formula & space group & case & method & net magnetization [μ_B/atom] \\
\hline
TaCo$_{2}$ & I4/mmm & at 9 GPa & DFT (PBEsol) & 0.48 \\
CoPt$_{3}$Cu$_{2}$ & P3m1 & -4.5% biaxial strain in the (11-20) plane, other dimensions held & DFT (PBEsol) & 0.36 \\